Simulation summary

Compound  Symmetry  System  Theory  Remark  Substitution energy [eV]
MgTi2Nb  P4/mmm  Hf substituting for Ti, substitution level 1/16  OFR2  doubtful: it includes the strain energy of another functional's geometry  0.09
Ni2AgTe3  P-3m1  I substituting for Te, substitution level 1/18  r2SCAN+rVV10  doubtful: it includes the strain energy of another functional's geometry  -0.11
SnB2TiO6  R-3  vanadium substituting for Ti, substitution level 1/4  TM  doubtful: it includes the strain energy of another functional's geometry  2.52
BaCu2InS4  I-42m  Ga substituting for In, substitution level 1/4  rev-vdW-DF2  doubtful: it includes the strain energy of another functional's geometry  -0.37
Ag8As  I4/mmm  Pt substituting for Ag (next to 11 Ag and 1 As), substitution level 1/24  PBEsol  -  -0.15
Ag8SF6  R-3  O substituting for F, substitution level 1/12  r2SCAN  -  2.51
La2AuAl7  P4mm  Pb substituting for Al (site 2 of 5), substitution level 1/28  HSE06  -  1.07
MoCS  Cmc21  Cl substituting for S, substitution level 1/12  r2SCAN  doubtful: it includes the strain energy of another functional's geometry  2.32